With DFT (r2SCAN), we obtain for monoclinic Ca13Ga14 intermetallic (space group C2/m) a PDOS(EF) of calcium 3d orbitals per eV per atom of Ca of 0.33, a PDOS(EF) of gallium 4s orbitals per eV per atom of Ga of 0.020 and a PDOS(EF) of gallium 4p orbitals per eV per atom of Ga of 0.40. Calculations on MoAl5 (space group P321) with DFT (r2SCAN) yield a PDOS(EF) of molybdenum 4d orbitals per eV per atom of Mo of 0.51 and a PDOS(EF) of aluminum 3p orbitals per eV per atom of Al of 0.11.